First-principles data

compound & case & theory & remark & ΔE$_{conv}$ [eV] \\
\hline
MgO(100) at zero adsorbate coverage & reaction Mg* + HfCl4(g) → [1 Hf in Mg's place, with 2 Cl adsorbed]* + MgCl2(g) at a top Mg atom (originally bonded to 5 O), 1.41 nm² cell & RPBE//r2SCAN+rVV10 & not checked against measurements & -0.30 \\